1. ZrNbWN5 (P-1, No. 2): r2SCAN formation enthalpy -0.98 eV per atom
2. Sr2ZnO2(SeO4) (P212121): r2SCAN formation enthalpy -1.98 eV per atom
3. YFeCoB2 (I-4m2, No. 119): r2SCAN formation enthalpy -0.42 eV per atom
4. Ta7Si (Pm-3): r2SCAN formation enthalpy -0.16 eV per atom
5. LaYAl2O6 (R32, No. 155): r2SCAN formation enthalpy -3.60 eV per atom
6. InO (I4/mmm, No. 139): r2SCAN+rVV10 formation enthalpy -1.57 eV per atom
7. Mn2W2O9 (C2/c): r2SCAN formation enthalpy -2.19 eV per atom
8. Li6Ni2CuN3 (P-31m, No. 162): r2SCAN formation enthalpy -0.38 eV per atom
9. BaZn2S3 (Pmn21, No. 31): r2SCAN formation enthalpy -1.33 eV per atom
10. LaBiO2 (R-3m, No. 166): r2SCAN+rVV10 formation enthalpy -2.58 eV per atom
11. Ba2SrGe2 (R-3, No. 148): r2SCAN formation enthalpy -0.64 eV per atom
12. SiB2 (C2/m, No. 12), no spin: r2SCAN formation enthalpy 0.00 eV per atom
13. Sc4C2SBrCl (P63mc, No. 186): r2SCAN formation enthalpy -1.61 eV per atom
14. Bi2RuO7 (P4mm, No. 99): r2SCAN+rVV10 formation enthalpy -0.90 eV per atom
15. MgBeS2 (P3m1, No. 156): r2SCAN+rVV10 formation enthalpy -1.29 eV per atom
16. Y2Ni2S5 (R3, No. 146): r2SCAN+rVV10 formation enthalpy -1.51 eV per atom
17. Mo20P13 (P-6, No. 174), no spin: r2SCAN+rVV10 formation enthalpy -0.51 eV per atom
18. SrMoN2 (Pna21, No. 33): r2SCAN formation enthalpy -0.73 eV per atom
19. Cr2ZnGe (C2/m): r2SCAN formation enthalpy 0.18 eV per atom
20. La2PtGe2 (Cmcm, No. 63): r2SCAN formation enthalpy -1.08 eV per atom
21. Bi2Zn2Mn3In4Te8 (C2, No. 5): r2SCAN+rVV10 formation enthalpy -0.36 eV per atom
22. NaAgCuAuS2 (I-4m2, No. 119): HSE06 formation enthalpy -0.48 eV per atom
23. PtIrBr7 (C2/m, No. 12): r2SCAN+rVV10 formation enthalpy -0.34 eV per atom
24. CaRu2O5 (Immm, No. 71): r2SCAN formation enthalpy -1.46 eV per atom
25. MnSnVO6 (P21/c, No. 14): r2SCAN+U+rVV10 formation enthalpy -2.07 eV per atom
26. Ba5Mn3Os2O15 (R-3m, No. 166): r2SCAN+U formation enthalpy -2.38 eV per atom
27. Rb2ThIrO6 (P63mc): r2SCAN formation enthalpy -2.04 eV per atom
28. Zn2AuSbO6 (Cccm, No. 66): r2SCAN+rVV10 formation enthalpy -1.25 eV per atom
29. BiHg3Se4I (P63mc, No. 186): r2SCAN formation enthalpy -0.31 eV per atom
30. Pt3GeSe5 (P-1, No. 2): r2SCAN+rVV10 formation enthalpy -0.42 eV per atom
31. MgNiZrO4 (P1): r2SCAN+U formation enthalpy -2.78 eV per atom
32. ZnZrO3 (Pca21, No. 29): r2SCAN formation enthalpy -2.87 eV per atom